crystal & symmetry & case & method & remark & electron affinity (EA) [eV] \\
\hline
ordered Mg$_{0.5}$Hg$_{0.5}$S (11-20) & R-3m, No. 166 & 5.9-Å-thick slab & DFT (PBEsol) & - & 3.71 \\
CaBi2O4 & C2/m & (001) surface, 18.3 Å film & DFT (PBEsol) & - & 3.72 \\
Mg$_{6}$S$_{5}$Se (010) & C2/m, No. 12 & 5.5-Å-thick slab & WC & - & 3.98 \\
perovskite lanthanum vanadite (100) & Pnma, No. 62 & 5.5-Å-thick slab & HSE06 hybrid DFT & not the ground state; doubtful & 2.14 \\
antifluorite dimagnesium carbide (111) & - & 12.5-Å-thick slab & DFT-LDA & - & 1.83 \\
InGa$_{3}$Al$_{2}$As$_{6}$ (100) & C2, No. 5 & 18.2-Å-thick slab & HISS+SOC & - & 3.96 \\
Pb$_{4}$SnSe$_{5}$ (100) & C2/m, No. 12 & 18.6-Å-thick slab & HSE12 & - & 3.73 \\
strontium hydride iodide & - & free-standing 2D crystal & r2SCAN meta-GGA & - & 2.32 \\